DFT results

Compound, Symmetry, System, Functional, Remark, on-site force constant of Er along the softest direction [eV/Å²], Er self-force constant in the principal direction of intermediate stiffness [eV/Å²], on-site force constant of Er along the stiffest direction [eV/Å²]
beta-Si3N4, P6_3/m, "erbium dopant on a silicon site, net charge -1 e", HSE06, its small supercell probably lowers the symmetry, 22.4, 27.6, 33.9